- TlLaTe4 in P4/nbm, #125: r2SCAN+rVV10 mass per unit volume 6.79 g/cm^3, formation energy ΔEcp relative to the most competing phases 23 meV/atom, E_coh 3.67 eV atom⁻¹
- HfVO4 in C2/m, #12: r2SCAN+U calculated smallest direct gap 1.48 eV, calculated Eg^SOC 1.43 eV
- La4Al3O10 in I4/mmm, (001) surface: r2SCAN+rVV10 work function Φ 2.93 eV
- VSbO4 in Pbcn, #60: r2SCAN+rVV10 mass per unit volume 5.00 g/cm^3, formation energy ΔEcp relative to the most competing phases 90 meV/atom, E_coh 5.24 eV atom⁻¹ [measured: VSbO4 (P42/mnm): density = 5980 kg/m³]
- Ti4SiN2 in Cmcm, #63: isotropic Eliashberg theory in PBEsol superconducting critical temperature Tc from the isotropic Eliashberg equations 0.2 K
- Li3LaAs2 in P-3m1: ensemble Monte Carlo (on r2SCAN's valleys corrected by HSE06) average electron velocity over the first 50 nm at 100 kV/cm 1.27 10⁷ cm/s, electron drift velocity at 100 kV/cm 1.13 10⁷ cm/s
- CuScS2 in P3m1, #156: r²SCAN mass per unit volume 3.96 g/cm^3, formation energy ΔEcp relative to the most competing phases -30 meV/atom, E_coh 4.95 eV atom⁻¹
- Ca2ScNi7P3 in I-4m2, #119: r²SCAN bulk modulus B0 135 GPa
- AgCd2AlTe4 in I-42m: perturbation theory (r2SCAN) AMSET input high-frequency relative permittivity 7.5
- Ba2MnTeO6 in Fm-3m, #225: HSE MFP below which phonons contribute 50% of κ_lat at 300 K (HSE06, BTE) 17.0 nm, fraction of the scattering of heat-carrying phonons arising from four-phonon (4ph) processes in an HSE06 Boltzmann transport calculation at 300 K 16.5 %
- Sc3NbPd12 in Im-3m, #229: r²SCAN net spin moment 0.00 μB/atom
- Y2In in P6_3/mmc, #194: r2SCAN+rVV10 enthalpy of formation -0.50 eV atom⁻¹